Calculated properties

titanium(II) oxide (TiO) (#189), under biaxial strain of +4.5% in the (0001) plane, other dimensions fixed by HSE12 -> lowest optical phonon at the zone centre (negative if imaginary) 246.8 cm⁻¹
LaPdSi (#109), +2.25% strain along [110], no Poisson relaxation by DFT-PBEsol -> lowest optical phonon at the zone centre (negative if imaginary) 68.91 cm⁻¹
Bi2OS2 (#72) by DFT (r2SCAN) -> lowest optical phonon at the zone centre (negative if imaginary) -81.21 cm⁻¹, mean electronic relative permittivity 10.77, long-wavelength refractive index (mean over directions) 3.282
CaAg4P2 (#65), under biaxial strain of +1.6% in the (001) plane, other dimensions fixed by DFT (r2SCAN) -> lowest optical phonon at the zone centre (negative if imaginary) 64.08 cm⁻¹
ordered Sn0.375Si0.125Ge0.5 (#38) by DFT (r2SCAN) (remark: metallic, and in good metals electrons carry most of the heat; the lattice part leaves out scattering by electrons, so may be too high) -> lowest optical phonon at the zone centre (negative if imaginary) 45.36 cm⁻¹, mean lattice thermal conductivity at 300 K 20.51 W/(m K), mean lattice thermal conductivity at 300 K with a single isotope of each element 22.18 W/(m K)
NbMoSi4 (#12), 4.5 GPa by hybrid DFT (HSE06) -> lowest optical phonon at the zone centre (negative if imaginary) 208.1 cm⁻¹
Ga3Al3P2Sb4 (#156), under uniaxial strain of +0.75% in the [11-20] direction by DFT-PBEsol -> lowest optical phonon at the zone centre (negative if imaginary) 30.03 cm⁻¹
Mg2Y3Sc (#123) by PET-OMAD-S (machine-learned potential) -> lowest optical phonon at the zone centre (negative if imaginary) 79.94 cm⁻¹
CoAl3 (#123) by HISS -> lowest optical phonon at the zone centre (negative if imaginary) 89.43 cm⁻¹
NbCoPdSi2 (#119) by PET-OMat-S (machine-learned potential) -> lowest optical phonon at the zone centre (negative if imaginary) 116.0 cm⁻¹
Al3BP3Sb (#156) by PET-OMAD-S (machine-learned potential) -> lowest optical phonon at the zone centre (negative if imaginary) 24.92 cm⁻¹
B20 cobalt monosilicide (#198), under uniaxial strain of +2.4% in the [110] direction by PET-OMat-S (machine-learned potential) -> lowest optical phonon at the zone centre (negative if imaginary) 171.6 cm⁻¹